Calculated properties

Calculations on a surface Ru atom (bonded to O and 9 Ru, and to C and F of the adsorbate; 1.0 Å below the adsorbate-free surface's top heavy atom) beside reacted CF2 (split into CF (on Ru) and F (on Ru)) on Ru(0001), with a quarter layer of O in hcp hollows (2×2) (coverage 0.99 per nm²) with r2SCAN+rVV10 (remark: other products may be lower) yield a ruthenium–oxygen bond length of 2.05 Å, a min. Ru-Ru bond distance of 2.62 Å, a max. Ru-Ru bond distance of 2.86 Å, a Ru(surface)-C(adsorbate) bond distance of 2.01 Å and a Ru(surface)-F(adsorbate) bond distance of 2.22 Å.